Calculated properties

crystal	space group	case	method	remark	electronic permittivity	experimental value
KI	Fm-3m	-	r²SCAN	-	2.73	electronic permittivity 2.7 (cubic)
NaCl-type NaI	-	at the r2SCAN+rVV10 geometry	GGA-PBEsol	on the structure from r²SCAN+rVV10	3.48	electronic permittivity 2.91 (rock-salt, square of optical refractive index)
wolframite NiWO4	-	at the r2SCAN+D4 geometry	HSE	on the structure from r²SCAN+D4	5.00	-
MnNb2O6	#60	-	HSEsol	-	4.90	-
Ba2TbNbO6	#87	at the r2SCAN+rVV10 geometry	r²SCAN	-	4.47	-
wulfenite (PbMoO4)	-	-	HSE06+D3	D3 may have made this false	4.66	-
barite (BaSO4)	-	-	r²SCANh	-	2.66	-
BaMnO3	#186	-	BLYP	-	5.44	-